First-principles data

crystal; symmetry; method; remark; result
beta-GaAlO3; C2/m; DFT-PBE; -; hole effective mass (harmonic mean over directions) 4.275 m0
KNaAlGaTe4; I222; DFT-PBEsol; -; "hole effective mass (harmonic mean over directions) 0.520 m0; VRH shear modulus G 13.22 GPa; Young's modulus (Voigt–Reuss–Hill average) 33.27 GPa; highest Γ-point phonon frequency of the simulation cell 309.7 cm⁻¹; E_mix (ref. KNaAl2Te4 and KNaGa2Te4, both I422) 0.973 meV atom⁻¹; Hill-averaged Poisson ratio 0.259"
BiAsFeAlO6; R3; DFT-PBE; doubtful; hole effective mass (harmonic mean over directions) 1.656 m0
Ge3SSeTe; Cm; DFT-PBEsol; doubtful; hole effective mass (harmonic mean over directions) 0.085 m0
Ge4SSeTe2; Cm; DFT-PBE; doubtful: the gap is so narrow that the bands may be inverted; hole effective mass (harmonic mean over directions) 0.173 m0
magnesium metasilicate (MgSiO3); C2/m; DFT-PBE; -; hole effective mass (harmonic mean over directions) 2.709 m0
Sn3ZnO4; I4mm; r2SCAN+D3(BJ); -; hole effective mass (harmonic mean over directions) 1.010 m0
Ga2AlInO6; Cm; PBE+D3(BJ); -; hole effective mass (harmonic mean over directions) 3.056 m0